Simulation summary

Calculations on NaAgTl₂S₂Se₂ (C2, no. 5) with PET-OMAD-S (machine-learned potential) (remark: doubtful: the cell and its end members may not have kept one structure) yield a mixing energy relative to AgTlSSe and NaTlSSe in the I212121 structure of 5.995 meV per atom.